Calculated properties

crystal, space group, system, method, remark, result
trigonal Co2Al, P-3m1, "neutral aluminum monovacancy (V_Al), 36-atom simulation cell", DFT (r2SCAN), -, density of states within about 0.4 eV of the Fermi energy 0.592 states/eV per atom; degree of spin polarisation around EF -41.02 %; total spin moment ms of the cell 32.42 Bohr magnetons; maximum local spin moment 2.175 Bohr magnetons
orthorhombic VTiSi2, Cmmm, "yttrium incorporated on the vanadium sublattice (Y_V), 1 out of 8", DFT (PBEsol), -, density of states within about 0.4 eV of the Fermi energy 0.716 states/eV per atom
cubic Ta3Pb, Pm-3n, -, DFT (PBEsol), doubtful, density of states within about 0.4 eV of the Fermi energy 0.879 states/eV per atom
cubic Ni3RuSi8, Pm-3m, -, DFT (PBEsol), -, density of states within about 0.4 eV of the Fermi energy 0.218 states/eV per atom; maximum zone-centre phonon frequency ω_max of the modelled cell 441.1 cm⁻¹; excess enthalpy over a mechanical mixture of Fm-3m NiSi2 and Fm-3m RuSi2 -53.92 meV/atom
orthorhombic Ti4CN, Cmmm, "neutral carbon monovacancy (V_C), 24-atom simulation cell", DFT (LDA), -, density of states within about 0.4 eV of the Fermi energy 0.681 states/eV per atom
AlB2-type niobium diboride, -, "tantalum incorporated on the niobium sublattice (Ta_Nb), 1-in-8 doping, with +1.2% equibiaxial strain parallel to (0001)", DFT (LDA), -, density of states within about 0.4 eV of the Fermi energy 0.315 states/eV per atom
monoclinic MoAlB, C2/c, "lead incorporated on the aluminum sublattice (Pb_Al), 1 out of 10", DFT (PBEsol), -, density of states within about 0.4 eV of the Fermi energy 0.263 states/eV per atom
monoclinic HfZr3C2N2, C2, -, PBE+rVV10L, -, density of states within about 0.4 eV of the Fermi energy 0.241 states/eV per atom
orthorhombic CoNiSi2, Pmn2_1, "-1.5% biaxial strain in the (100) plane, indexed on the ordered cell", DFT (LDA), -, density of states within about 0.4 eV of the Fermi energy 0.311 states/eV per atom
monoclinic TiNb2Mo4, Cm, -, DFT (r2SCAN), -, density of states within about 0.4 eV of the Fermi energy 0.810 states/eV per atom
B1 tantalum monocarbide, -, "niobium incorporated on the tantalum sublattice (Nb_Ta), 1 out of 16", DFT (LDA), -, density of states within about 0.4 eV of the Fermi energy 0.315 states/eV per atom
Heusler LiAg2Sn, -, -, rSCAN, -, density of states within about 0.4 eV of the Fermi energy 0.239 states/eV per atom
rhombohedral TiNbC2, R-3m, "neutral antisite niobium on the titanium sublattice (Nb_Ti), 28-atom simulation cell", DFT (PBE), -, density of states within about 0.4 eV of the Fermi energy 0.327 states/eV per atom
trigonal TiMoS2Se2, P3m1, "arsenic incorporated on the sulfur sublattice (As_S) (next to 3 Mo), dopant: As, 25%", DFT (LDA), -, density of states within about 0.4 eV of the Fermi energy 0.488 states/eV per atom
tetragonal LaNi2P2, I4/mmm, "sulfur incorporated on the phosphorus sublattice (S_P), dopant: S, 25%", DFT (LDA), -, density of states within about 0.4 eV of the Fermi energy 0.625 states/eV per atom
Ge2Si2C, Cm, "Al substituting for Ge (next to 4 Ge), 1 in 12", DFT (PBE), -, density of states within about 0.4 eV of the Fermi energy 0.177 states/eV per atom